Calculations on neutral H at an interstitial site (H(i)) in InLaF6 (Fm-3m) (supercell of 32 atoms) with r2SCAN+D3(BJ) yield a total magnetic moment per cell of 1 Bohr magnetons and a maximum spin magnetic moment on a single atom of 0.912 Bohr magnetons. With r2SCAN+D3(BJ), we obtain for a neutral vacancy on the Nb sublattice (V(Nb)) (5-fold site) in Nb2AlScO8 (Cm) (supercell of 36 atoms) a total magnetic moment per cell of 5 Bohr magnetons and a maximum spin magnetic moment on a single atom of 1.413 Bohr magnetons. Calculations on neutral Sc on the In site (Sc(In)) (site 1 of 2) in In2ScNaCl6 (R3) (supercell of 30 atoms) with HSE06 (remark: doubtful: the cells may be in different spin or electronic states, so their differences needn't come from the stated change) yield a total magnetic moment per cell of 2 Bohr magnetons and a maximum spin magnetic moment on a single atom of 0.722 Bohr magnetons. Calculations on O incorporated on the F sublattice (O(F)) (3-fold site) in NiF4 (P-1) (1-in-28 replacement) with LDA yield a total magnetic moment per cell of 15 Bohr magnetons and a maximum spin magnetic moment on a single atom of 1.731 Bohr magnetons. Calculations on Hg incorporated on the Al sublattice (Hg(Al)) (site 4 of 5) in Al5InAs4Sb2 (P3m1) (1-in-20 replacement) with GGA-PBEsol (remark: doubtful: the moment doesn't fit the electron count, so bands are partly filled on this k-mesh) yield a total magnetic moment per cell of 0.551 Bohr magnetons and a maximum spin magnetic moment on a single atom of 0.042 Bohr magnetons. Calculations on a neutral C-on-Ni antisite in NiCN2 (Cmcm) (32-atom cell) with r²SCAN yield a total magnetic moment per cell of 2.002 Bohr magnetons and a maximum spin magnetic moment on a single atom of 1.495 Bohr magnetons. With r2SCAN+D3(BJ), we obtain for Si incorporated on the Al sublattice (Si(Al)) (site 2 of 3) in ordered In0.25Al0.75Te (P6_3mc) (1-in-18 replacement) (remark: doubtful: the moment doesn't fit the electron count, so bands are partly filled on this k-mesh) a total magnetic moment per cell of 0.556 Bohr magnetons and a maximum spin magnetic moment on a single atom of 0.047 Bohr magnetons. With LDA+U, we obtain for a neutral vacancy on the Mn sublattice (V(Mn)) in MnGeO3 (Cmcm) (supercell of 30 atoms) (remark: not the ground state) a total magnetic moment per cell of 23 Bohr magnetons and a maximum spin magnetic moment on a single atom of 4.565 Bohr magnetons. Calculations on neutral H at an interstitial site (H(i)) in RhMn2Se4 (P1) (supercell of 35 atoms) with GGA-PBEsol (remark: doubtful: the result may have an error that comes from the set-up or the analysis) yield a total magnetic moment per cell of 0.820 Bohr magnetons. Calculations on Br substituting for S (site 3 of 3) in a sheet of N2S3Cl2 (1 in 15) with r2SCAN+D4 yield a total magnetic moment per cell of 1 Bohr magnetons and a maximum spin magnetic moment on a single atom of 0.165 Bohr magnetons. With AM05, we obtain for Sb incorporated on the Pd sublattice (Sb(Pd)) in PdK2S2 (Immm) (1-in-7 replacement) a total magnetic moment per cell of 1 Bohr magnetons and a maximum spin magnetic moment on a single atom of 0.384 Bohr magnetons. Calculations on Pb incorporated on the Ga sublattice (Pb(Ga)) in NbGaO4 (C2/m) (1-in-6 replacement) with r2SCAN+rVV10 yield a total magnetic moment per cell of 1 Bohr magnetons and a maximum spin magnetic moment on a single atom of 0.185 Bohr magnetons. With EV93, we obtain for Se incorporated on the I sublattice (Se(I)) (site 1 of 2) in BiTl2NaI6 (R3) (1-in-18 replacement) a total magnetic moment per cell of 1.002 Bohr magnetons and a maximum spin magnetic moment on a single atom of 0.285 Bohr magnetons. With GGA-PBEsol, we obtain for neutral Te on the Pd site (Te(Pd)) (site 3 of 5) in Pd14CrTe (P4/mmm) (supercell of 32 atoms) (remark: doubtful) a total magnetic moment per cell of 5.654 Bohr magnetons. With HLE16, we obtain for Fe incorporated on the Mg sublattice (Fe(Mg)) in trirutile-type Ta2MgO6 (1-in-4 replacement) a total magnetic moment per cell of 4 Bohr magnetons and a maximum spin magnetic moment on a single atom of 3.683 Bohr magnetons. Calculations on Al incorporated on the Mn sublattice (Al(Mn)) in Mn2RaO3 (C2/m) (1-in-12 replacement) with r²SCAN (remark: doubtful: the moment doesn't fit the electron count, so bands are partly filled on this k-mesh) yield a total magnetic moment per cell of 4.963 Bohr magnetons and a maximum spin magnetic moment on a single atom of 4.241 Bohr magnetons. Calculations on Fe incorporated on the Sn sublattice (Fe(Sn)) in SnSr2O4 (P4_2/ncm) (1-in-4 replacement) with GGA-PBEsol yield a total magnetic moment per cell of 4 Bohr magnetons and a maximum spin magnetic moment on a single atom of 3.029 Bohr magnetons. Calculations on a neutral vacancy on the Sn sublattice (V(Sn)) in SnPbZn2Rb4 (Amm2) (supercell of 32 atoms) with SOGGA (remark: doubtful: the moment doesn't fit the electron count, so bands are partly filled on this k-mesh) yield a total magnetic moment per cell of 0.848 Bohr magnetons and a maximum spin magnetic moment on a single atom of 0.026 Bohr magnetons. Calculations on Ta incorporated on the Zn sublattice (Ta(Zn)) in wurtzite ZnSe (x_Ta = 6.25%) with vdW-DF2 (remark: doubtful: the moment doesn't fit the electron count, so bands are partly filled on this k-mesh) yield a total magnetic moment per cell of 2.037 Bohr magnetons and a maximum spin magnetic moment on a single atom of 1.156 Bohr magnetons. Calculations on a neutral vacancy on the O sublattice (v(O)) in VTiO3 (R3c) (supercell of 40 atoms) with optB88-vdW yield a total magnetic moment per cell of 0.000 Bohr magnetons and a maximum spin magnetic moment on a single atom of 2.187 Bohr magnetons. Calculations on Fe substituting for Cr in MgCrF6 (R-3) (1 in 4) with r²SCAN yield a total magnetic moment per cell of 10 Bohr magnetons and a maximum spin magnetic moment on a single atom of 3.543 Bohr magnetons. With r2SCAN+rVV10, we obtain for Pb incorporated on the Sb sublattice (Pb(Sb)) in InSbO3 (R3m) (1-in-7 replacement) a total magnetic moment per cell of 1 Bohr magnetons and a maximum spin magnetic moment on a single atom of 0.136 Bohr magnetons. Calculations on Ru incorporated on the Sn sublattice (Ru(Sn)) in ilmenite-type SnCaO3 (1-in-8 replacement) with mBEEF yield a total magnetic moment per cell of 2 Bohr magnetons and a maximum spin magnetic moment on a single atom of 1.567 Bohr magnetons. Calculations on Zn incorporated on the Si sublattice (Zn(Si)) in hafnon (HfSiO4) (1-in-8 replacement) with LDA yield a total magnetic moment per cell of 1.999 Bohr magnetons and a maximum spin magnetic moment on a single atom of 0.266 Bohr magnetons.